DFT results

Crystal, Space group, System, Method, Remark, Result
Ga1 In6 P7, R3, -, MACE-MPA-0 (machine-learned potential), -, lowest Γ-point phonon frequency excluding acoustic modes (imaginary reported as negative) 70.60 cm-1
FeCo6Pd, Pmm2, -, MACE-MPA-0 (machine-learned potential), -, lowest Γ-point phonon frequency excluding acoustic modes (imaginary reported as negative) 87.06 cm-1
C3 Nb1 Ti3, Cmcm, -, DFT (PBEsol), -, lowest Γ-point phonon frequency excluding acoustic modes (imaginary reported as negative) 168.3 cm-1
Ag2 Mg1 Sc4 Zn1, R-3m, -, DFT (PBEsol), -, lowest Γ-point phonon frequency excluding acoustic modes (imaginary reported as negative) 63.06 cm-1
Sr2ZnPAs, Cmc21, -, DFT (PBEsol), -, lowest Γ-point phonon frequency excluding acoustic modes (imaginary reported as negative) 76.15 cm-1
Cd1 Se5 Sn4, I4/mmm, -, PET-OMat-S (machine-learned potential), -, lowest Γ-point phonon frequency excluding acoustic modes (imaginary reported as negative) -35.28 cm-1
Fe2 Ni1 W1, P4/mmm, -, PET-OMat-S (machine-learned potential), -, lowest Γ-point phonon frequency excluding acoustic modes (imaginary reported as negative) 146.2 cm-1
SnGeSi4N8, Pm, -, GFN1-xTB (tight binding), -, lowest Γ-point phonon frequency excluding acoustic modes (imaginary reported as negative) 82.21 cm-1
CO2 (carbon dioxide), Pbcn, pressure: 1.5 GPa, CHGNet 0.3.0+D3(BJ) (machine-learned potential), -, lowest Γ-point phonon frequency excluding acoustic modes (imaginary reported as negative) 42.64 cm-1
LaCe2SnO, P4/mmm, -, SevenNet-0 (machine-learned potential), -, lowest Γ-point phonon frequency excluding acoustic modes (imaginary reported as negative) 28.83 cm-1
Ca1 O8 Sb4 Sr1, Cm, -, MACE-MPA-0+D3(BJ) (machine-learned potential), -, lowest Γ-point phonon frequency excluding acoustic modes (imaginary reported as negative) 35.50 cm-1
Sc2PdRh, P4/mmm, -, PET-OMat-S (machine-learned potential), -, lowest Γ-point phonon frequency excluding acoustic modes (imaginary reported as negative) 32.50 cm-1
N4 Rb2 Ti1 W1, I-4, -, DFT (PBEsol), -, lowest Γ-point phonon frequency excluding acoustic modes (imaginary reported as negative) 51.41 cm-1; average high-frequency dielectric constant 6.852; isotropically averaged refractive index n(λ → ∞) 2.618
Co2 Cu2 Ni1, C2/m, -, PET-OMat-S (machine-learned potential), -, lowest Γ-point phonon frequency excluding acoustic modes (imaginary reported as negative) 140.4 cm-1
Cr1 Hf2 Pt1, P4/mmm, -, SevenNet-0 (machine-learned potential), doubtful: it relaxed to a cell whose proportions differ from the given one's by over 8%, lowest Γ-point phonon frequency excluding acoustic modes (imaginary reported as negative) 70.40 cm-1
N3 Ta1 Zn2, C2/m, -, DFT (PBEsol), -, lowest Γ-point phonon frequency excluding acoustic modes (imaginary reported as negative) -69.76 cm-1